Task: estimate the r2SCAN result for Sc₄Mg₅Co₂ (P2/m, #10).
Answer: density of electronic states at εF 0.71 per eV per atom

Task: estimate the r2SCAN+U result for BaLa₃Mn₄O₁₂ (Im3̄m, #229).
Answer: density of electronic states at εF 0.079 per eV per atom

Task: estimate the r2SCAN+rVV10 result for FeSe2 (Cmce).
Answer: density of electronic states at εF 0.62 per eV per atom

Task: estimate the r2SCAN result for BaCoAgP (P4/nmm).
Answer: density of electronic states at εF 0.55 per eV per atom

Task: estimate the r2SCAN result for Ca₂Pt₂In₃Ge (Cm, #8).
Answer: density of electronic states at εF 0.34 per eV per atom

Q: What does r2SCAN give for TiRh₃Al₂ (P4/mmm, #123)?
A: The density of electronic states at εF is 0.64 per eV per atom.

Q: What does r2SCAN give for Ta4Ir5Al (Pmmm)?
A: The density of electronic states at εF is 0.62 per eV per atom.

Q: What does r2SCAN+rVV10 give for La2GeSe (Pmmn)?
A: The density of electronic states at εF is 0.15 per eV per atom.

Q: What does r2SCAN give for Ta₂VRh₉ (P4/mmm, #123)?
A: The density of electronic states at εF is 0.48 per eV per atom.

Q: What does r2SCAN give for HfZrMoPt (F4̄3m, #216)?
A: The density of electronic states at εF is 0.37 per eV per atom.

Q: What does r2SCAN give for bcc metallic lead?
A: The density of electronic states at εF is 0.58 per eV per atom.

Q: What does r2SCAN give for Li₈Hg₃ (R3̄m, #166)?
A: The density of electronic states at εF is 0.36 per eV per atom.